First-principles data

We ran optB88-vdW on the (100) surface of Ti2Si in I4/mcm (15.2 Å film) and found that its work function φ is 3.38 eV.

When the (110) face of tetragonal PPd$_4$ in I4$_1$/a, No. 88 (t$_{film}$ = 5.4 Å) is calculated with v2-sregTM, the work function φ is 4.67 eV.

When the (001) face of orthorhombic Ir$_6$Ti$_5$Zn in Immm, No. 71 (t$_{film}$ = 12.3 Å) is calculated with r2SCAN, the work function φ is 4.66 eV.

We ran r²SCAN+SOC on the (100) face of tetragonal Cu$_2$Si$_2$Y in I4/mmm, No. 139 (t$_{film}$ = 5.9 Å) and found that its work function φ is 4.23 eV.